Relaxed structures from a DFT study of As on Ga's site at the P core of the 90° Shockley partial in GaP (F-43m)

They can include metastable forms and reference structures, such as a clean host or a free molecule. Learned potentials proposed many of the starting structures, and made any amorphous part.

The defect in the dipole's cell (AsGa287P288, charge -1, net moment 1 μB), relaxed in r2SCAN:
576
Lattice="18.8726 -18.9398 0.0166 21.1277 18.9398 -0.0294 0 0 15.4207" pbc="T T T"
P 19.651 -16.178 0.017
Ga 21.855 -15.384 0.016
P 15.098 -12.988 0.01
P 21.752 -13.023 0.009
Ga 17.327 -12.207 0.011
P 10.564 -9.857 0.019
P 17.283 -9.844 0.008
Ga 19.512 -9.066 0.005
P 19.536 -6.703 0.003
Ga 28.331 -6.032 0.009
Ga 8.262 -5.882 0.017
P 34.776 -3.567 0.043
P 8.172 -3.521 0.016
Ga 3.653 -2.761 0.019
Ga 17.488 -2.748 -0.004
P 17.828 -0.399 -0.004
Ga 1.063 0.397 0.025
P 20.347 2.763 -0.008
P 13.82 2.892 -0.009
Ga 29.488 3.396 0.025
Ga 16.01 3.62 -0.002
Ga 22.596 3.552 -0.01
P 29.468 5.811 0.03
P 22.694 5.915 -0.005
P 16.076 5.965 0.005
Ga 18.281 6.735 -0.003
Ga 24.941 6.682 0.001
Ga 31.698 6.689 -0.002
P 11.667 9.06 -0.01
P 18.292 9.09 0.005
P 24.963 9.053 -0.001
Ga 27.2 9.844 0.01
Ga 13.864 9.857 0.031
Ga 20.505 9.873 -0.004
P 20.458 12.234 -0.002
P 27.166 12.218 -0.004
Ga 16.012 13.009 0.018
Ga 22.676 13.016 -0.007
P 22.562 15.378 -0.013
Ga 18.091 16.177 -0.001
P 3.307 -0.405 0.074
Ga 7.596 0.388 0.051
P 13.819 12.213 0.079
Ga 30.478 -2.823 0.183
Ga 13.387 0.594 0.231
P 30.154 -0.477 0.362
Ga 11.165 0.588 1.294
P 11.767 -3.428 1.789
P 27.794 -0.584 1.825
P 33.504 -0.367 1.848
P 10.561 2.834 1.825
P 16.338 -16.154 1.945
Ga 18.555 -15.367 1.947
P 18.439 -13.008 1.94
P 25.05 -12.984 1.913
Ga 13.963 -12.209 1.944
Ga 20.655 -12.227 1.936
P 20.61 -9.868 1.931
P 27.223 -9.858 1.913
P 13.929 -9.834 1.934
Ga 22.822 -9.082 1.93
Ga 29.445 -9.121 1.931
Ga 16.17 -9.048 1.938
P 29.423 -6.786 1.938
P 16.195 -6.681 1.94
P 22.835 -6.728 1.926
P 9.448 -6.637 1.939
Ga 25.05 -5.965 1.922
Ga 18.44 -5.904 1.933
Ga 11.706 -5.814 1.874
P 25.113 -3.615 1.913
P 18.56 -3.541 1.935
Ga 27.319 -2.871 1.909
Ga 14.118 -2.693 1.902
Ga 20.808 -2.747 1.92
P 21.135 -0.395 1.902
Ga 16.83 0.404 1.947
Ga 23.405 0.389 1.852
Ga 37.77 0.426 1.912
P 23.724 2.743 1.901
P 4.081 2.76 1.926
P 17.048 2.769 1.923
Ga 26.027 3.478 1.906
Ga 32.992 3.538 1.934
Ga 6.251 3.608 1.891
Ga 19.265 3.562 1.922
Ga 12.723 3.677 1.896
P 19.365 5.925 1.923
P 26.078 5.862 1.917
P 32.857 5.905 1.922
P 12.769 6.004 1.922
Ga 8.378 6.743 1.873
Ga 14.98 6.738 1.93
Ga 21.588 6.714 1.921
P 28.347 9.032 1.932
P 14.978 9.085 1.945
P 21.615 9.079 1.924
Ga 17.18 9.87 1.931
Ga 23.844 9.863 1.923
P 17.133 12.227 1.934
P 23.81 12.231 1.922
Ga 19.335 13.017 1.925
Ga 26.04 13.034 1.925
P 19.219 15.377 1.917
Ga 21.418 16.17 1.912
P 21.118 18.534 1.913
Ga 9.442 -9.035 1.951
Ga 31.588 -5.921 2.029
P 4.822 -3.538 1.953
Ga 33.665 -2.767 1.97
Ga 7.054 -2.689 1.982
P 14.634 -0.379 1.974
Ga 4.455 0.403 1.985
P 30.769 2.623 1.963
Ga 28.34 6.628 1.956
P 6.74 -0.333 2.103
P 31.489 -3.548 2.153
As 31.238 0.256 2.259
P 11.316 -0.349 3.52
Ga 26.688 0.299 3.722
Ga 26.116 -9.117 3.845
P 12.809 -6.629 3.835
P 21.872 -3.56 3.846
Ga 24.098 -2.776 3.837
Ga 10.751 -2.642 3.768
P 24.418 -0.428 3.791
P 36.724 -0.391 3.845
Ga 34.497 0.434 3.824
P 27.144 2.644 3.837
P 13.75 2.77 3.811
P 20.359 2.764 3.842
P 7.29 2.885 3.84
Ga 22.609 3.548 3.828
Ga 15.956 3.556 3.844
Ga 9.487 3.658 3.77
P 22.706 5.918 3.84
P 9.475 5.997 3.794
Ga 18.26 6.707 3.849
Ga 24.953 6.692 3.836
Ga 11.678 6.753 3.847
P 24.983 9.072 3.843
Ga 27.226 9.879 3.848
P 27.22 12.273 3.845
Ga 22.666 13.008 3.847
P 22.547 15.368 3.842
Ga 18.117 16.181 3.847
P 19.659 -16.175 3.875
Ga 21.865 -15.382 3.874
P 15.1 -12.996 3.871
P 21.753 -13.025 3.865
Ga 17.327 -12.213 3.869
Ga 23.957 -12.234 3.856
P 10.563 -9.871 3.872
P 17.286 -9.851 3.862
P 23.908 -9.884 3.855
Ga 19.513 -9.071 3.86
Ga 12.796 -9.022 3.856
P 26.104 -6.782 3.853
P 19.539 -6.71 3.856
Ga 28.321 -6.076 3.866
Ga 15.075 -5.867 3.866
Ga 21.762 -5.92 3.852
Ga 8.334 -5.778 3.872
P 28.283 -3.768 3.852
P 34.811 -3.569 3.869
P 15.17 -3.498 3.872
P 8.354 -3.364 3.877
Ga 3.63 -2.77 3.87
Ga 17.461 -2.733 3.86
P 3.306 -0.41 3.869
P 17.82 -0.384 3.909
Ga 1.08 0.402 3.855
Ga 13.527 0.391 3.883
Ga 20.075 0.406 3.856
P 34.124 2.779 3.876
Ga 29.505 3.293 3.928
Ga 36.349 3.584 3.854
P 29.478 5.749 3.869
P 16.047 5.92 3.853
Ga 31.694 6.669 3.854
P 11.666 9.088 3.854
P 18.28 9.068 3.852
Ga 13.873 9.853 3.869
Ga 20.493 9.86 3.85
P 13.841 12.199 3.897
P 20.449 12.222 3.85
Ga 16.028 13.008 3.861
Ga 30.35 -2.797 4.141
Ga 7.732 0.578 4.102
P 29.713 -0.543 4.708
Ga 9.951 0.576 5.165
P 27.699 -0.657 5.609
P 33.426 -0.441 5.706
Ga 23.388 0.401 5.73
P 10.53 2.822 5.68
Ga 25.992 3.51 5.734
Ga 12.732 3.581 5.745
Ga 8.379 6.731 5.737
P 16.335 -16.166 5.814
Ga 18.553 -15.374 5.808
P 18.435 -13.014 5.8
P 25.047 -12.986 5.796
Ga 13.959 -12.206 5.795
Ga 20.652 -12.232 5.795
P 20.605 -9.873 5.79
P 27.222 -9.865 5.774
P 13.929 -9.834 5.781
Ga 16.17 -9.054 5.788
Ga 22.817 -9.087 5.781
Ga 29.435 -9.115 5.799
Ga 9.441 -9.038 5.795
P 29.425 -6.782 5.805
P 16.201 -6.69 5.781
P 22.826 -6.736 5.783
P 9.445 -6.641 5.797
Ga 25.039 -5.983 5.78
Ga 18.443 -5.91 5.782
Ga 11.701 -5.817 5.78
P 4.798 -3.564 5.789
P 25.081 -3.64 5.783
P 18.566 -3.55 5.777
P 11.753 -3.426 5.778
Ga 27.283 -2.951 5.776
Ga 20.811 -2.753 5.773
Ga 33.716 -2.803 5.796
Ga 7.015 -2.703 5.786
Ga 14.074 -2.672 5.821
P 21.148 -0.402 5.77
Ga 4.296 0.392 5.83
Ga 16.677 0.413 5.828
Ga 37.803 0.414 5.77
P 4.074 2.761 5.79
P 17.028 2.767 5.777
P 23.707 2.753 5.755
Ga 6.253 3.606 5.79
Ga 19.258 3.552 5.766
Ga 32.951 3.551 5.815
P 12.759 5.937 5.759
P 19.36 5.919 5.774
P 26.066 5.883 5.761
P 32.857 5.917 5.785
Ga 28.33 6.639 5.77
Ga 14.963 6.717 5.779
Ga 21.587 6.704 5.767
P 28.343 9.039 5.771
P 14.97 9.07 5.792
P 21.611 9.07 5.775
Ga 17.178 9.852 5.779
Ga 23.841 9.85 5.77
P 17.138 12.207 5.778
P 23.8 12.217 5.771
Ga 19.338 13.011 5.78
Ga 26.029 13.015 5.767
P 19.227 15.372 5.775
Ga 21.427 16.171 5.775
P 21.167 18.54 5.773
Ga 31.624 -6.013 5.856
P 31.583 -3.677 5.917
P 6.484 -0.388 5.86
P 14.383 -0.32 5.939
P 30.737 2.67 5.917
Ga 31.236 0.343 6.22
P 9.797 -0.375 7.373
Ga 10.396 -2.668 7.617
P 24.479 -0.415 7.634
Ga 26.767 0.358 7.576
Ga 34.516 0.363 7.607
Ga 9.502 3.625 7.623
P 19.66 -16.178 7.737
Ga 21.861 -15.38 7.732
P 15.081 -13.009 7.727
P 21.759 -13.018 7.722
Ga 17.313 -12.219 7.726
Ga 23.954 -12.194 7.712
P 10.558 -9.86 7.729
P 17.276 -9.854 7.72
P 23.922 -9.845 7.71
Ga 19.506 -9.071 7.717
Ga 26.138 -9.078 7.7
Ga 12.8 -9.048 7.711
P 12.835 -6.67 7.688
P 19.532 -6.707 7.715
P 26.15 -6.727 7.707
Ga 28.37 -5.974 7.728
Ga 8.261 -5.881 7.724
Ga 15.093 -5.896 7.71
Ga 21.759 -5.919 7.711
P 21.867 -3.555 7.709
P 28.426 -3.616 7.72
P 34.817 -3.631 7.713
P 8.171 -3.521 7.725
P 15.217 -3.535 7.704
Ga 3.654 -2.765 7.734
Ga 24.094 -2.764 7.7
Ga 17.485 -2.749 7.706
P 17.829 -0.399 7.704
P 36.737 -0.415 7.689
Ga 20.063 0.408 7.682
P 27.112 2.706 7.662
P 34.097 2.716 7.727
P 7.343 2.771 7.695
P 20.347 2.764 7.696
P 13.821 2.891 7.699
Ga 16.01 3.622 7.705
Ga 22.596 3.552 7.683
Ga 36.319 3.567 7.715
P 29.439 5.848 7.722
P 22.694 5.915 7.697
P 9.469 5.965 7.658
P 16.075 5.968 7.709
Ga 11.679 6.712 7.685
Ga 18.282 6.735 7.704
Ga 24.941 6.683 7.693
Ga 31.681 6.685 7.707
P 11.67 9.049 7.695
P 18.29 9.09 7.711
P 24.962 9.053 7.7
Ga 13.874 9.826 7.73
Ga 27.2 9.84 7.7
Ga 20.505 9.869 7.705
P 20.457 12.229 7.709
P 27.166 12.215 7.698
Ga 16.036 12.962 7.709
Ga 22.676 13.012 7.704
P 22.563 15.373 7.704
Ga 18.112 16.156 7.705
P 3.317 -0.408 7.797
Ga 1.078 0.397 7.76
Ga 7.596 0.387 7.762
Ga 29.423 3.456 7.755
P 13.841 12.17 7.768
Ga 30.647 -2.894 7.91
Ga 13.389 0.593 7.939
P 31.264 -0.612 8.452
Ga 11.167 0.586 9.002
P 33.31 -0.592 9.401
P 11.767 -3.426 9.498
P 27.655 -0.475 9.545
P 10.562 2.831 9.535
P 25.049 -12.988 9.624
Ga 20.653 -12.226 9.647
P 13.908 -9.864 9.644
P 20.612 -9.866 9.641
P 27.219 -9.869 9.623
Ga 16.152 -9.067 9.648
Ga 22.826 -9.074 9.639
Ga 29.439 -9.149 9.635
P 29.425 -6.82 9.641
P 22.846 -6.717 9.635
P 9.447 -6.631 9.648
Ga 18.431 -5.912 9.643
Ga 25.063 -5.945 9.63
Ga 11.705 -5.812 9.584
P 25.146 -3.585 9.622
P 18.55 -3.547 9.646
Ga 27.362 -2.837 9.63
Ga 14.117 -2.691 9.612
Ga 20.795 -2.749 9.632
P 21.115 -0.394 9.617
Ga 23.374 0.401 9.565
Ga 37.74 0.406 9.637
P 4.086 2.757 9.639
P 17.05 2.773 9.632
P 23.7 2.753 9.612
Ga 32.837 3.427 9.638
Ga 25.986 3.508 9.611
Ga 6.253 3.605 9.602
Ga 19.268 3.564 9.631
Ga 12.725 3.673 9.605
P 32.798 5.836 9.627
P 19.365 5.928 9.634
P 26.062 5.885 9.625
P 12.771 5.999 9.631
Ga 8.375 6.734 9.583
Ga 14.982 6.731 9.641
Ga 21.592 6.712 9.63
P 21.614 9.077 9.635
P 28.337 9.06 9.637
Ga 17.182 9.861 9.645
Ga 23.846 9.858 9.632
P 23.81 12.226 9.634
Ga 19.335 13.007 9.64
Ga 26.041 13.027 9.634
P 19.217 15.366 9.638
Ga 21.415 16.165 9.629
P 21.101 18.527 9.635
P 16.337 -16.17 9.659
Ga 18.553 -15.372 9.66
P 18.436 -13.013 9.65
Ga 13.916 -12.252 9.652
Ga 9.44 -9.026 9.658
P 16.186 -6.694 9.65
Ga 31.618 -6.058 9.743
P 4.824 -3.544 9.666
Ga 33.734 -2.914 9.66
Ga 7.055 -2.691 9.694
P 14.637 -0.377 9.683
Ga 4.463 0.4 9.703
Ga 16.833 0.407 9.656
P 30.486 2.645 9.732
Ga 28.315 6.669 9.651
P 14.979 9.075 9.659
P 17.133 12.215 9.653
P 6.745 -0.335 9.816
P 31.574 -3.727 9.86
Ga 29.81 0.356 10.008
P 11.319 -0.348 11.23
Ga 26.586 0.358 11.445
P 12.808 -6.629 11.543
P 28.309 -3.789 11.541
Ga 24.095 -2.773 11.542
Ga 10.753 -2.641 11.479
P 24.37 -0.416 11.519
P 36.579 -0.408 11.512
Ga 34.268 0.38 11.49
P 34.061 2.739 11.545
P 13.752 2.771 11.522
Ga 36.309 3.554 11.541
Ga 9.488 3.652 11.48
P 9.475 5.99 11.504
P 19.665 -16.179 11.582
Ga 21.868 -15.382 11.582
P 15.075 -13.021 11.574
P 21.753 -13.025 11.573
Ga 17.309 -12.228 11.574
Ga 23.956 -12.235 11.565
P 10.559 -9.861 11.579
P 17.277 -9.863 11.57
P 23.907 -9.884 11.564
Ga 19.507 -9.077 11.567
Ga 26.114 -9.121 11.554
Ga 12.792 -9.021 11.563
P 26.104 -6.784 11.557
P 19.536 -6.714 11.564
Ga 28.324 -6.105 11.563
Ga 15.073 -5.868 11.575
Ga 21.76 -5.92 11.559
Ga 8.335 -5.776 11.584
P 21.87 -3.559 11.552
P 34.806 -3.598 11.62
P 15.167 -3.498 11.583
P 8.355 -3.363 11.588
Ga 3.629 -2.775 11.582
Ga 17.456 -2.732 11.572
P 3.302 -0.414 11.58
P 17.814 -0.383 11.621
Ga 1.074 0.397 11.565
Ga 13.529 0.392 11.594
Ga 20.067 0.409 11.574
P 27.079 2.695 11.563
P 20.356 2.766 11.558
P 7.292 2.882 11.55
Ga 29.398 3.476 11.638
Ga 15.959 3.557 11.557
Ga 22.605 3.553 11.55
P 16.048 5.921 11.569
P 22.705 5.921 11.556
P 29.431 5.861 11.603
Ga 11.679 6.741 11.556
Ga 18.261 6.709 11.564
Ga 24.952 6.696 11.559
Ga 31.682 6.683 11.556
P 11.667 9.072 11.561
P 18.278 9.071 11.573
P 24.982 9.074 11.56
Ga 13.879 9.821 11.598
Ga 20.493 9.858 11.565
Ga 27.223 9.884 11.567
P 13.848 12.158 11.645
P 20.447 12.22 11.568
P 27.22 12.276 11.559
Ga 16.028 12.983 11.59
Ga 22.665 13.004 11.56
P 22.544 15.364 11.557
Ga 18.1 16.175 11.56
Ga 30.423 -2.93 11.77
Ga 7.737 0.575 11.814
P 29.827 -0.627 12.217
Ga 9.955 0.576 12.878
P 27.787 -0.638 13.198
Ga 37.731 0.406 13.439
P 10.532 2.823 13.392
Ga 8.378 6.726 13.445
P 16.326 -16.168 13.495
Ga 18.548 -15.378 13.503
P 18.431 -13.017 13.503
P 25.046 -12.989 13.505
Ga 13.96 -12.203 13.5
Ga 20.649 -12.233 13.501
P 20.605 -9.872 13.497
P 27.219 -9.872 13.482
P 13.929 -9.832 13.487
Ga 16.171 -9.053 13.496
Ga 22.818 -9.084 13.489
Ga 29.435 -9.129 13.503
Ga 9.442 -9.034 13.51
P 29.417 -6.799 13.51
P 16.201 -6.689 13.489
P 22.83 -6.73 13.488
P 9.447 -6.638 13.509
Ga 25.045 -5.974 13.484
Ga 18.444 -5.91 13.491
Ga 11.702 -5.815 13.49
P 4.8 -3.565 13.501
P 25.1 -3.622 13.475
P 18.566 -3.55 13.485
P 11.753 -3.425 13.489
Ga 27.314 -2.947 13.45
Ga 20.812 -2.753 13.483
Ga 33.677 -2.796 13.533
Ga 7.017 -2.704 13.497
Ga 14.074 -2.671 13.532
P 21.141 -0.401 13.489
P 33.349 -0.434 13.483
Ga 4.298 0.391 13.536
Ga 16.675 0.413 13.542
Ga 23.375 0.406 13.471
P 30.707 2.719 13.535
P 4.074 2.76 13.498
P 17.028 2.767 13.491
P 23.7 2.757 13.485
Ga 25.982 3.515 13.491
Ga 6.253 3.604 13.499
Ga 12.733 3.582 13.458
Ga 19.258 3.553 13.483
Ga 32.936 3.566 13.49
P 12.759 5.938 13.473
P 19.361 5.919 13.489
P 26.063 5.889 13.495
P 32.854 5.929 13.481
Ga 14.964 6.714 13.5
Ga 21.588 6.704 13.485
Ga 28.318 6.668 13.529
P 14.971 9.067 13.526
P 21.612 9.07 13.489
P 28.339 9.058 13.504
Ga 23.842 9.85 13.488
Ga 17.175 9.859 13.503
P 17.13 12.218 13.517
P 23.802 12.216 13.485
Ga 19.331 13.018 13.495
Ga 26.03 13.015 13.482
P 19.213 15.381 13.492
Ga 21.416 16.174 13.484
P 21.12 18.54 13.46
Ga 31.604 -6.003 13.579
P 6.486 -0.388 13.57
P 31.54 -3.657 13.667
P 14.382 -0.319 13.651
Ga 31.149 0.406 13.823
P 9.798 -0.375 15.085
Ga 10.397 -2.668 15.329
P 24.521 -0.424 15.334
Ga 26.848 0.305 15.328
Ga 34.51 0.446 15.32
Ga 9.503 3.628 15.335
Ga 23.947 -12.204 15.42
P 23.909 -9.859 15.419
Ga 26.122 -9.101 15.408
Ga 12.806 -9.044 15.419
P 26.118 -6.76 15.414
P 12.838 -6.667 15.398
Ga 15.096 -5.893 15.42
Ga 21.763 -5.918 15.419
P 28.338 -3.707 15.412
P 21.875 -3.555 15.413
P 15.219 -3.534 15.414
Ga 24.105 -2.767 15.404
P 36.72 -0.393 15.396
Ga 20.061 0.406 15.401
P 27.162 2.668 15.383
P 7.343 2.773 15.406
P 34.127 2.786 15.397
Ga 36.351 3.592 15.402
P 9.47 5.97 15.369
Ga 11.679 6.721 15.398
